Task: estimate the r2SCAN result for Cu3ScO6 (Cmmm).
Answer: Cu a-axis RMS displacement at 298 K 0.057 Å, root-mean-square displacement of copper atoms along b at 298 K 0.057 Å, root mean square atomic displacement (Cu, ∥ c, 298 K) 0.067 Å, Sc a-axis RMS displacement at 298 K 0.140 Å, root-mean-square displacement of scandium atoms along b at 298 K 0.071 Å and root mean square atomic displacement (Sc, ∥ c, 298 K) 0.059 Å

Q: What does r2SCAN give for SrBi2O6 (P63/mcm)?
A: The root mean square atomic displacement (Sr, ∥ c, 298 K) is 0.085 Å, the 298 K rms displacement ⟨u_⊥c²⟩^(1/2) of strontium atoms is 0.098 Å, the root mean square atomic displacement (Bi, ∥ c, 298 K) is 0.092 Å, the 298 K rms displacement ⟨u_⊥c²⟩^(1/2) of bismuth atoms is 0.075 Å, the root mean square atomic displacement (O, ∥ c, 298 K) is 0.107 Å and the 298 K rms displacement ⟨u_⊥c²⟩^(1/2) of oxygen atoms is 0.104 Å.

Q: What does r2SCAN give for RbAsF6 (rubidium hexafluoroarsenate) (R-3)?
A: The root mean square atomic displacement (Rb, ∥ c, 298 K) is 0.167 Å, the 298 K rms displacement ⟨u_⊥c²⟩^(1/2) of rubidium atoms is 0.157 Å, the root mean square atomic displacement (As, ∥ c, 298 K) is 0.155 Å, the 298 K rms displacement ⟨u_⊥c²⟩^(1/2) of arsenic atoms is 0.124 Å, the root mean square atomic displacement (F, ∥ c, 298 K) is 0.200 Å and the 298 K rms displacement ⟨u_⊥c²⟩^(1/2) of fluorine atoms is 0.170 Å.

Q: What does r2SCAN give for CuAuAl2Se4 (I-42m)?
A: The root mean square atomic displacement (Cu, ∥ c, 298 K) is 0.157 Å, the 298 K rms displacement ⟨u_⊥c²⟩^(1/2) of copper atoms is 0.189 Å, the root mean square atomic displacement (Au, ∥ c, 298 K) is 0.372 Å, the 298 K rms displacement ⟨u_⊥c²⟩^(1/2) of gold atoms is 0.272 Å, the root mean square atomic displacement (Al, ∥ c, 298 K) is 0.114 Å and the 298 K rms displacement ⟨u_⊥c²⟩^(1/2) of aluminum atoms is 0.110 Å.

Q: What does r2SCAN+rVV10 give for Rb3Au3Sb2 (R-3m)?
A: The root mean square atomic displacement (Rb, ∥ c, 298 K) is 0.189 Å, the 298 K rms displacement ⟨u_⊥c²⟩^(1/2) of rubidium atoms is 0.173 Å, the root mean square atomic displacement (Au, ∥ c, 298 K) is 0.187 Å, the 298 K rms displacement ⟨u_⊥c²⟩^(1/2) of gold atoms is 0.193 Å, the root mean square atomic displacement (Sb, ∥ c, 298 K) is 0.129 Å and the 298 K rms displacement ⟨u_⊥c²⟩^(1/2) of antimony atoms is 0.155 Å.

Q: What does r2SCAN+U give for KMnF4 (potassium tetrafluoromanganate(III)) (P21/c)?
A: The K a-axis RMS displacement at 298 K is 0.139 Å, the root-mean-square displacement of potassium atoms along b at 298 K is 0.132 Å, the root mean square atomic displacement (K, ∥ c, 298 K) is 0.131 Å, the Mn a-axis RMS displacement at 298 K is 0.097 Å, the root-mean-square displacement of manganese atoms along b at 298 K is 0.089 Å and the root mean square atomic displacement (Mn, ∥ c, 298 K) is 0.084 Å.

Q: What does r2SCAN+U give for VSiO(PO4)2 (P4/ncc)?
A: The root mean square atomic displacement (V, ∥ c, 298 K) is 0.086 Å, the 298 K rms displacement ⟨u_⊥c²⟩^(1/2) of vanadium atoms is 0.064 Å, the root mean square atomic displacement (Si, ∥ c, 298 K) is 0.067 Å, the 298 K rms displacement ⟨u_⊥c²⟩^(1/2) of silicon atoms is 0.079 Å, the root mean square atomic displacement (P, ∥ c, 298 K) is 0.081 Å and the 298 K rms displacement ⟨u_⊥c²⟩^(1/2) of phosphorus atoms is 0.069 Å.

Q: What does r2SCAN+U give for NASICON-type lithium iron(III) phosphate?
A: The root mean square atomic displacement (Li, ∥ c, 298 K) is 0.147 Å, the 298 K rms displacement ⟨u_⊥c²⟩^(1/2) of lithium atoms is 0.104 Å, the root mean square atomic displacement (Fe, ∥ c, 298 K) is 0.072 Å, the 298 K rms displacement ⟨u_⊥c²⟩^(1/2) of iron atoms is 0.069 Å, the root mean square atomic displacement (P, ∥ c, 298 K) is 0.069 Å and the 298 K rms displacement ⟨u_⊥c²⟩^(1/2) of phosphorus atoms is 0.065 Å.